| Compound | Symmetry | Theory | Result |
|---|---|---|---|
| AlBiLa6 | P4/mmm | r2SCAN meta-GGA | incompressibility K 41.3 GPa |
| AlBO3 | Pnma | r2SCAN shifted to the HSE06 gap | refractive index for 589 nm light polarised parallel to the a-axis 1.69; index of refraction along b at a wavelength of 589 nm 1.71; index of refraction along c at a wavelength of 589 nm 1.72 |
| O6Rb3Sb2Y | P-3m1 | r2SCAN shifted to the HSE06 gap | refractive index for 589 nm light polarised normal to the c axis 1.93; index of refraction along c at a wavelength of 589 nm 1.84 |
| C7H8N2O4 | P-1 | r2SCAN+rVV10 shifted to the HSE06 gap | static refractive index n(0) 1.68; optical permittivity ε_opt 2.83; index of refraction n for 589 nm light 1.72; long-wavelength refractive-index anisotropy 0.266; Δn(589 nm) 0.296; Abbe coefficient 27 |